When an O atom (neighbours Zn at 1.90 Å (which has 4 O), Zn at 1.96 Å (4 O), Zn at 1.98 Å (4 O), Zn at 2.05 Å (5 O); 2.6 Å from the defect) at interstitial H (charge -1; as H on metal; nearest metals Zn at 1.6 Å, Zn at 1.7 Å, Zn at 2.5 Å, Zn at 2.9 Å and Zn at 3.1 Å) in a-InGaZnO<sub>4</sub> (low density, 5.53 g/cc) is calculated with LAK ΔSCF on r2SCAN geometries (remark: not checked against measurements; a learned potential made the glass; usually not the lowest form at this charge; includes a lasting rearrangement of the glass; without the cell's charged background, about 0.2 eV higher per unit of positive charge), the core-level O 1s binding-energy shift (relative to its element's mean in the defect-free film) is -0.54 eV.

When an O atom (neighbours Zn at 1.96 Å (which has 4 O), Zn at 1.97 Å (4 O), Zn at 1.99 Å (3 O), Zn at 2.02 Å (5 O); 2.98 Å from the defect) at interstitial H (charge -1; as H on metal; nearest metals Zn at 1.7 Å, Zn at 1.8 Å, Zn at 2.6 Å, Zn at 3.3 Å and Zn at 3.3 Å) in amorphous Ga-Zn-O with Ga:Zn = 1:5 is calculated with LAK ΔSCF on r2SCAN geometries (remark: not checked against measurements; a learned potential made the glass; usually not the lowest form at this charge; without the cell's charged background, about 0.2 eV higher per unit of positive charge), the core-level O 1s binding-energy shift (relative to its element's mean in the defect-free film) is -0.05 eV.

When an O atom (bonded to 2 Si at 1.61 Å with an angle of 141°; 3.0 Å into the amorphous SiO2 from the Si/SiO2 interface at the channel's upper face) in a stack of Si(001) channel with Al-doped HfO<sub>2</sub>/SiO<sub>2</sub> as gate dielectric is calculated with HSE06 ΔSCF (remark: atoms' shifts narrowly missed their lab check; one small model of the interface), the core-level O 1s binding-energy shift (relative to the mean line inside the amorphous SiO2 on the channel's upper face) is -0.11 eV.

We ran LAK ΔSCF on r2SCAN geometries on an O atom (neighbours Zn at 1.87 Å (which has 4 O), Ga at 1.95 Å (5 O), Zn at 2.07 Å (4 O), In at 2.28 Å (5 O); 2.17 Å from the defect) at an O vacancy (charge +2; the missing O was bonded to 1 In, 1 Ga and 2 Zn; nearest metals Zn at 1.9 Å, Ga at 2.0 Å, In at 2.0 Å, Zn at 2.7 Å and Zn at 3.7 Å) in a-InGaZnO (In:Ga:Zn = 2:1:1) (remark: not checked against measurements; a learned potential made the glass; includes a lasting rearrangement of the glass; without the cell's charged background, about 0.2 eV higher per unit of positive charge) and found that its core-level O 1s binding-energy shift (relative to its element's mean in the defect-free film) is 0.31 eV.